Computed values

rev-vdW-DF2 predicts that substitutional Ti at the Co site 3.0 Å below the Co/Si-terminated CoSi(100) surface has a Δz of Ti from the topmost clean-surface atoms (positive outward) of -2.83 angstrom, a displacement Δr of Ti from its nominal lattice site of 0.22 angstrom, a d_min(Ti–Co) of 2.46 angstrom, a d_min(Ti–Si) of 2.49 angstrom, a Ti Bader charge of 1.18 e and a max. host atom displacement of 0.43 angstrom.

scalar-relativistic Hartree-Fock gives an isolated Cl⁰–I⁰ atom pair (lowest-energy state found, with respect to the isolated atoms) (remark: not checked against measurements) an interaction energy at a separation of 1.2 Å of 78.92 eV, an interaction energy at a separation of 1.3 Å of 52.75 eV, an interaction energy at a separation of 1.4 Å of 34.49 eV, an interaction energy at a separation of 1.5 Å of 21.99 eV, an interaction energy at a separation of 1.6 Å of 13.57 eV and an interaction energy at a separation of 1.8 Å of 4.300 eV.

r2SCAN predicts that the Σ11 (77-1)/(-5-57)[1-10] asymmetric tilt grain boundary in fcc Rh has a minimum Rh-Rh distance of 2.40 angstrom.

DD-PBE0 + transition-state theory with r²SCAN prefactors gives oxygen vacancy (V_O) in amorphous indium zinc oxide with In:Zn = 1:3 (153-atom cell, configuration 2) (remark: a learned potential made the glass; not checked against measurements) a lg(D / cm² s⁻¹) at 100 °C for q = +2 of -20.7, a lg(D / cm² s⁻¹) at 200 °C for q = +2 of -16.4, a lg(D / cm² s⁻¹) at 300 °C for q = +2 of -13.6 and a lg(D / cm² s⁻¹) at 400 °C for q = +2 of -11.7.

LDA on r²SCAN+rVV10 geometries gives a substrate-free alpha-Al2O3 film (R-3c corundum) with (0001) orientation and 8 layers of cations (orientation given for a 4.8 × 4.8 × 13.0 Å bulk cell, each surface carrying 1 adsorbed H2O per 20 Å²) (remark: not checked against measurements) an energy with respect to the bulk α phase (corundum, R-3c) and gas-phase H2O at 0 K of 86.2 meV per cation.

RPBE at r²SCAN's lattice gives a C_O-C_O pair in m-ZrO2 (charge +4, at a 3-fold site of O, C1 symmetry, local vibrational mode: the 3rd highest of 3) (remark: its lab check passed, but had no case like this) a ν_harm of 928 cm-1.

harmonic transition-state theory on optB88-vdW//rev-vdW-DF2 gives the reaction Ni(NO)* → Ni* + NO* on Al/Ni-terminated NiAl(110) (remark: the same calculation in rev-vdW-DF2 missed its lab check on barriers; an earlier saddle may be higher) a log10(k_1/s⁻¹), forward step, T = 200 °C of 4.4, a log10(k_1/s⁻¹), forward step, T = 300 °C of 5.6, a log10(k_1/s⁻¹), forward step, T = 400 °C of 6.5 and a log10 k_b (s⁻¹ per site, unit coverages) at 300 °C of 8.2.

HSE06 predicts that LuRu3B2 (P6/mmm) (r2SCAN structure) has a specific Sharvin conductance, (0001) plane of 0.893 ×10¹⁵ S/m², a specific Sharvin conductance, (10-10) plane of 0.624 ×10¹⁵ S/m², a specific Sharvin conductance, (11-20) plane of 0.635 ×10¹⁵ S/m² and a specific Sharvin conductance, (10-11) plane of 0.818 ×10¹⁵ S/m².

transition-state theory on r²SCAN+rVV10 gives the reaction C3H9OSi* + H2 → C3H10OSi + H* at a full inhibitor layer of (dimethylamino)trimethylsilane (bound by SiMe3(NMe2) + H* → SiC3H9* + C2H7N; 2.5 per nm²) on a-HfO2 with an OH site density of 6.7 sites/nm² (1.19 nm² supercell, gas pressure 10 Pa) (remark: this method missed its lab check on layers' densities and losses; one patch of a glass that a learned potential made) a log10(r_net / s⁻¹) per site at 150 °C, competing reactions neglected of -16.9, a log10(r_net / s⁻¹) per site at 250 °C, competing reactions neglected of -13.2, a log10(r_net / s⁻¹) per site at 350 °C, competing reactions neglected of -10.8 and a log10(r_net / s⁻¹) per site at 450 °C, competing reactions neglected of -9.0.

r²SCAN+rVV10 predicts that W(CO)6 on 1L h-BN, free-standing (undissociated, 0.74 molecules/nm²) (remark: not checked against measurements) has an E_ad (negative values indicate attraction to the surface) of -0.39 eV.

r2SCAN gives an In atom (bonded to 5 O at 2.06 to 2.22 Å) in a-InGaZnO4 (cooling rate 270 K/ps) (defect-free, melt-quenched sample 2) (remark: such values missed their lab check, which had only other elements; a learned potential made the glass) a ¹¹⁵In nuclear quadrupole coupling constant (C_Q) of 259 MHz and an asymmetry η_Q of the quadrupole coupling tensor of 0.47.

r2SCAN predicts that an O atom (neighbours Ga at 1.90 Å (which has 3 O), Ga at 1.91 Å (4 O), Zn at 2.03 Å (4 O), Zn at 2.36 Å (4 O); 2.59 Å from the defect) at an O vacancy (charge +1; the missing O was bonded to 2 Ga and 1 Zn; nearest metals Ga at 1.7 Å, Ga at 1.7 Å, Zn at 2.0 Å, Zn at 3.1 Å and Zn at 3.5 Å) in amorphous In-Ga-Zn oxide (In:Ga:Zn = 1:3:6) (remark: a learned potential made the glass; this form is never the stable one in HSE06) has a s contribution to the local spin moment in the PAW sphere of 0.009 electrons and a spin-up minus spin-down p occupancy of the atom's PAW sphere of 0.039 electrons.

RPBE gives eta2-CuAl (remark: not checked against measurements) a specific Sharvin conductance, (001) plane of 0.616 ×10¹⁵ S/m², a specific Sharvin conductance, (100) plane of 0.553 ×10¹⁵ S/m², a specific Sharvin conductance, (010) plane of 0.629 ×10¹⁵ S/m², a specific Sharvin conductance, (110) plane of 0.629 ×10¹⁵ S/m², a specific Sharvin conductance, (101) plane of 0.583 ×10¹⁵ S/m² and a specific Sharvin conductance, (011) plane of 0.661 ×10¹⁵ S/m².

r²SCAN+rVV10 gives N-substituted t-phase HfO2 (space group P42/nmc), 6.25% of anion sites N, 3.12% of O sites vacant for charge compensation (no external stress, supercell composition Hf32O58N4) (remark: not checked against measurements; the tetragonal cell is distorted, and is tetragonal only on average) a shortest cell edge in the pseudocubic setting of 5.059 angstrom, a median of the three pseudocubic lattice parameters of 5.078 angstrom and a longest pseudocubic axis of 5.128 angstrom.

r²SCAN+rVV10 predicts that the reaction O-[C6H11]* + HfCl4 → O-HfCl3* + [C6H11]Cl at a full inhibitor layer of 3-hexyne (bound by hexyne + H* → C6H11*; 2.7 per nm²) on a-TiO2 with an OH site density of 4.1 sites/nm² (surface cell area 1.46 nm²) (remark: an unconfirmed saddle; one patch of a glass that a learned potential made) has a transition-state Bader charge of the reacting O atom of -1.08 e, a transition-state Bader charge of the reacting C atom of 0.24 e, a transition-state Bader charge of the reacting Hf atom of 2.50 e and a transition-state Bader charge of the reacting Cl atom of -0.22 e.

r²SCAN-D4/SMD//B3LYP-D4 predicts that the H2SO4-aided reaction of Si(OH)3-N(SiH3)2 (SiN cluster model) with liquid water to break the Si-N bond (reactants plus 3 explicit H2O, preformed etchant complex conc. 1 M, associative mechanism) (remark: this method missed its lab check) has a free energy of the product complex with respect to the isolated reactants at 25 °C of -8.0 kJ/mol.